SevenNet-0 (machine-learned potential) run on Be3CdHg3S7 in R3m, No. 160, +1% uniaxial strain along [0001] finished: strain-induced change in total energy = 0.641 meV atom⁻¹, longitudinal stress in uniaxial tension (+) or compression (−) = 0.977 GPa
TM run on NbTe4 in P4/mcc, No. 124, +0.75% uniaxial strain along [001] finished: strain-induced change in total energy = 0.373 meV atom⁻¹, longitudinal stress in uniaxial tension (+) or compression (−) = 0.616 GPa